Computed values

stepped Mo(321) with one Mo atom at a depth of 4.0 Å replaced by B was studied in RPBE on rescaled rev-vdW-DF2 geometries (remark: the same calculation in rev-vdW-DF2 missed its lab check on pure metals), where its B-on-Mo defect formation energy E_f (chemical potentials: gas-phase BH₃ − 3/2 H₂ for B, elemental solid for Mo) equals 1.14 eV.
Within r2SCAN+rVV10 on rescaled rev-vdW-DF2 geometries, Si-terminated hexagonal MoSi₂(10-11) with one Mo atom 1.2 Å below the surface replaced by B (B moves off-site on relaxation) (remark: the same calculation in rev-vdW-DF2 missed its lab check on pure metals; a host atom moved far off its site; metastable, as the impurity lies lower away from the site) is found to have a B-on-Mo defect formation energy E_f (chemical potentials: gas-phase BH₃ − 3/2 H₂ for B, elemental solid for Mo) of 1.92 eV.
Within rev-vdW-DF2, stepped Ru(10-15) with one Ru atom at a depth of 0.8 Å replaced by C (C moves off-site on relaxation) (remark: this method missed its lab check on pure metals) is found to have an energy cost of replacing one ruthenium atom by carbon, relative to gaseous CH₄ less 2 H₂ and to solid ruthenium of 3.19 eV and a segregation energy ΔE_seg referenced to a like site 3.9 Å beneath the surface (negative values favour this site) of -1.09 eV.
H in place of one Ir atom 4.4 Å below the Ir(111) surface (H sits at the side of the vacancy, whose formation is included) was studied in rev-vdW-DF2 (remark: this method missed its lab check on pure metals), where its substitution energy (H taken from gaseous ½ H2, Ir returned to solid Ir) equals 2.16 eV.
O substituting for one Ti atom at a depth of 1.8 Å in Si-terminated C54 TiSi₂(111) (c > b > a cell setting, O does not stay on the site when relaxed) was studied in r2SCAN+rVV10 on rescaled rev-vdW-DF2 geometries (remark: the same calculation in rev-vdW-DF2 missed its lab check on pure metals; the clean surface is partly reconstructed; metastable, as the impurity lies over 1 eV lower away from the site), where its E_f(O_Ti) referenced to H₂O(g) − H₂(g) and solid Ti equals 3.30 eV and its segregation energy ΔE_seg referenced to a like site 4.7 Å beneath the surface (negative values favour this site) equals -0.30 eV.
O substituting for one Ta atom at a depth of 4.2 Å in Si-terminated TaSi₂(10-12) (O moves off-site on relaxation) was studied in RPBE on rescaled rev-vdW-DF2 geometries (remark: the same calculation in rev-vdW-DF2 missed its lab check on pure metals), where its E_f(O_Ta) referenced to H₂O(g) − H₂(g) and solid Ta equals 4.32 eV.
Ir in place of one Si atom 4.5 Å below the Si-terminated CoSi2(111) surface was studied in BEEF-vdW on rescaled rev-vdW-DF2 geometries (remark: the same calculation in rev-vdW-DF2 missed its lab check on pure metals; the thin clean slab is slightly more stable with its upper planes slid), where its energy to replace one silicon atom with iridium using the elemental solids as reservoirs equals 0.33 eV and its segregation energy ΔE_seg referenced to a like site 6.1 Å beneath the surface (negative values favour this site) equals -0.03 eV.
one Sn solute atom at a top-plane substitutional site of the Rh(211) stepped surface was studied in RPBE on rescaled rev-vdW-DF2 geometries (remark: the same calculation in rev-vdW-DF2 missed its lab check on pure metals), where its ΔE_sub for host + α-Sn(s) → Sn-substituted host + Rh(s) equals -2.21 eV and its segregation energy ΔE_seg referenced to a like site 4.5 Å beneath the surface (negative values favour this site) equals -1.86 eV.
one Rh atom filling a single Ni vacancy 4.0 Å beneath the Ni/Si-terminated (111) facet of NiSi (b < a < c setting) was studied in RPBE on rescaled rev-vdW-DF2 geometries (remark: the same calculation in rev-vdW-DF2 missed its lab check on pure metals), where its energy to replace one nickel atom with rhodium, using solid rhodium and ferromagnetic solid nickel as reservoirs equals -0.52 eV.